In3Ga3N4As2 in P3m1, -0.5% biaxial strain in the (10-10) plane by GGA-PBE → density of states within about 0.4 eV of the Fermi energy 0.077 states/eV per atom, ΔE vs. the undeformed cell 0.547 meV/atom, mean in-plane stress σ∥ (positive = tensile) -0.887 GPa
SbI₃ in P6₃, No. 173, under uniaxial strain of -3.6% in the [112̄0] direction by r2SCAN+D3(BJ) (remark: doubtful) → hole effective mass mh* harmonically averaged over directions 2.982 mₑ
Ge3Sn3N8 in Pm by PET-OMat-S (machine-learned potential) → frequency of the lowest Γ-point optical mode (negative values denote imaginary frequencies) -107.6 cm^-1
MgCdSSe in P3m1, No. 156, under biaxial strain of -1.2% in the (101̄0) plane by GGA-PBE → calculated smallest direct gap 1.372 eV
cubic PbTiO3 in Pm-3m by RPBE (remark: doubtful: it includes the strain energy of another functional's geometry) → formation energy from the elements -2.11 eV per atom [experiment: PbTiO3 (tetragonal, P4mm): formation enthalpy = -1145.2 kJ/mol (298 K)]
Sc₂Cd₃SnO₈ in Cm, No. 8 by PBEsol0 → calculated smallest direct gap 3.223 eV
SiSn in R3m, -2% biaxial strain in the (0001) plane by GGA-PBE → hole effective mass mh* harmonically averaged over directions 0.095 mₑ, ΔE vs. the undeformed cell 9.733 meV/atom, mean in-plane stress σ∥ (positive = tensile) -2.850 GPa
In5GaAl2N8 in Cm by GGA-PBEsol → hole effective mass mh* harmonically averaged over directions 0.266 mₑ